Task: estimate the DD-r2SCAN result for a nearest-neighbor H_i–F_i pair in alpha-quartz SiO2 (P3_221) (spin magnetic moments of 1 and 0 μB in charge states +1 and 0, respectively, metastable in charge state 0) (remark: such values missed their lab check).
Answer: emission linewidth at 0 K for electron capture by the +1 charge state 0.89 eV

Q: What does r2SCAN meta-GGA give for a nearest-neighbor Va_N–Si_Ga pair in α-GaN (net magnetization 0 μB (q = +2), 1 μB (q = +1)) (remark: the pair isn't bound at some charges; such values missed their lab check)?
A: The FWHM at 0 K of the luminescence from hole capture by a centre of charge +1 is 0.37 eV.

Task: estimate the HISS result for the C_i defect in monoclinic HfO2 (spin magnetic moments of 0 and 1 μB in charge states +4 and +3, respectively, metastable in charge state +4) (remark: one charge is never the lowest (negative U); such values missed their lab check).
Answer: emission linewidth at 0 K for electron capture by the +4 charge state 0.56 eV

Q: What does r2SCAN meta-GGA give for Os on Si's site in beta-Si3N4 (P63/m) (net spin 1 μB at charge -1 and 0 μB at charge -2, in a metastable form at charge -2) (remark: one charge is never the lowest (negative U); a lower electronic state was found; such values missed their lab check)?
A: The FWHM at 0 K of the luminescence from hole capture by a centre of charge -2 is 0.49 eV.

Q: What does r2SCAN meta-GGA give for the Fe_i defect in 4H-SiC (spin magnetic moments of 3 and 2 μB in charge states +1 and 0, respectively, metastable in charge state +1) (remark: such values missed their lab check)?
A: The emission linewidth at 0 K for electron capture by the +1 charge state is 0.37 eV.

Q: What does HISS give for the S_O defect in corundum (Al2O3) (net magnetization 1 μB (q = +5), 0 μB (q = +4)) (remark: it has rearranged away from the named sites; an unsure charge correction; such values missed their lab check)?
A: The emission linewidth at 0 K for electron capture by the +5 charge state is 0.64 eV.

Task: estimate the DD-r2SCAN result for a nearest-neighbor Zn_Si–Bi_Si pair in diamond cubic Si (net magnetization 1 μB (q = 0), 0 μB (q = -1)) (remark: such values missed their lab check).
Answer: emission linewidth at 0 K for electron capture by the 0 charge state 0.13 eV and FWHM at 0 K of the luminescence from hole capture by a centre of charge -1 0.05 eV